Simulation summary

Calculations on Mo4ZnSiC2 in P-6m2 with PET-MAD-S 1.6 (machine-learned potential) yield an elastic constant C44 of 127.2 GPa, a Poisson's ratio (Hill average) of 0.301, a longitudinal speed of sound in a polycrystal of 6.121 km/s, a transverse speed of sound in a polycrystal of 3.263 km/s and an elastic Debye temperature of 461.1 K.